First-principles data

compound	symmetry	functional	volume [Å³/atom]
tetragonal WMo$_{2}$Nb	P4/mmm	DFT-r2SCAN	16.2